{"formula": "zinc-blende GaAs", "sg": "F-43m", "case": "Ga on As's site next to N on As's site, charge -1, Cs symmetry", "xc": "DFT (r2SCAN)", "remark": "the cell may be too small", "mean N–Ga distance over 4 neighbors of the defect N atom in a 64-site cell with one k-point [Å]": 2.070, "total spin magnetic moment [Bohr magnetons]": 1}